Calculated properties

formula & symmetry & case & theory & calculated VBM–CBM gap [eV] & measured \\
\hline
Al2 Ga3 In1 P6 & R3, no. 146 & - & DFT-PBEsol & 1.29 & - \\
Ba1 O3 Ti1 & Pm$\bar{3}$m, no. 221 & with the lattice vectors of BaZrO$_3$ & GW (G0W0 from PBEsol) & 2.57 & unstrained Ba1 O3 Ti1 (Pm-3m): band gap = 3.41 eV (thermal gap from high-temperature equilibrium conductivity (above 600 C), conductivity minimum vs PO2) \\